Calculated properties

Calculations on the (112̄0) facet of Ta₄GaAlC₂ (P6̄m2) (7.7 Å film) with r2SCAN yield a calculated band gap of 0.00 eV.

With HSE06, we obtain for the (110) facet of NiAu₂ (I4/mmm) (10.0 Å film) a calculated band gap of 0.00 eV.

With HSE12s, we obtain for MgGa₂Se₂Te₂ (P1) a calculated band gap of 2.45 eV.

With HSE03, we obtain for the (001) facet of Hf₂TaGe₆ (C222) (6.9 Å film) a calculated band gap of 0.00 eV.

Calculations on the (001) surface of Ti3Zn2N (P4132) (8.4 Å film) with HSE06 yield a calculated band gap of 0.00 eV.

Calculations on the (010) surface of Co4Pt3Ni (Immm) (5.6 Å film) with HISS yield a calculated band gap of 0.00 eV.

Calculations on the (110) facet of SrLa₅In₄ (P4/mmm) (5.5 Å film) with HSE06 yield a calculated band gap of 0.00 eV.

With HSE12s, we obtain for the (001) facet of MnGa₁₂ (Im3̄) (11.2 Å film) a calculated band gap of 0.00 eV.

Calculations on the (101̄0) facet of ScAgGa (P6̄2m) (19.2 Å film) with HSE06 yield a calculated band gap of 0.00 eV.

Calculations on the (110) surface of V8Co (I4/mmm) (6.2 Å film) with HSE06 yield a calculated band gap of 0.00 eV.

With HISS, we obtain for BaPtPdAl₂ (Cmme) a calculated band gap of 0.00 eV.

With r²SCAN+SOC, we obtain for ordered Ta₀.₈₇₅Nb₀.₁₂₅ (I4/mmm) a calculated band gap of 0.00 eV.

With PBEsol, we obtain for the (10-10) surface of Na3Ba3PBi2 (P-62m) (7.2 Å film) (remark: doubtful: the gap is so narrow that the bands may be crossed or inverted) a calculated band gap of 0.09 eV.

With RS-DDH, we obtain for CsLiSeO₄ (F4̄3m) a calculated band gap of 8.55 eV.

Calculations on the (101̄0) facet of ordered Zr₀.₅Ti₀.₅Mn₂ (P3̄m1) (12.4 Å film) with HSE06 yield a calculated band gap of 0.00 eV.

Calculations on Hg₄Sr₃ZnO₈ (R3̄m) with HSE06 yield a calculated band gap of 3.48 eV.